First-principles data

## adsorbed BH$_{3}$ on Me-amd-precovered (3.1 nm⁻²) Ru(0001), 1.59 nm² cell, Me-amd: N,N'-dimethylacetamidinate
rev-vdW-DF2 results
minimum bond length from adsorbed-species boron to surface ruthenium: 2.21 Å
minimum bond length from adsorbed-species hydrogen to surface ruthenium: 1.72 Å
max. B-H bond length (adsorbate): 1.37 Å